Calculated properties

## SiO$_2$(101) surface in the α-cristobalite phase with a silanol number of 4.9 OH/nm² (single silanols), etch step (*O)2GeF2 + HF(g) + H2O(g) → (*O)GeF3 + *OH + H2O(g) (HF breaking the Ge-O back bond, with H2O as the proton's relay; once the site has reacted with 1 HF; Ge in place of the reacting Si atom), 1.63 nm² cell
transition-state theory on HSE06-D3(BJ)//r2SCAN+rVV10 with a CCSD(T) cluster correction results
remark: r2SCAN+rVV10 missed its lab check on barriers; the products lie above the transition state; the saddle may be that of another motion
log10 of the rate constant of crossing the barrier in s⁻¹ (from the adsorbed state, 25 °C): -3.8
log10 of the rate constant of crossing the barrier in s⁻¹ (from the adsorbed state, 250 °C): 3.3
log10 of the rate constant of crossing the barrier in s⁻¹ (from the adsorbed state, 600 °C): 7.2